{"formula": "ordered Sn0.5Ge0.5Bi2S4", "sg": "C2/m", "xc": "PBE0", "calculated smallest direct gap [eV]": 1.731}
{"formula": "half-Heusler GeHfPt", "xc": "PBEsol", "calculated smallest direct gap [eV]": 1.316}
{"formula": "O6Pb3Te", "sg": "Cmcm", "case": "on the lattice of Pb3SeO6", "xc": "PBE0@PBE", "calculated smallest direct gap [eV]": 2.247}
{"formula": "ReO3-type tungsten trioxide", "case": "-1% uniaxial strain along [001]", "lab value": "unstrained WO3 (P21/c): smallest direct gap = 3.5 eV (direct optical gap, photoelectrochemical)", "xc": "HSE06@PBE", "calculated smallest direct gap [eV]": 3.209}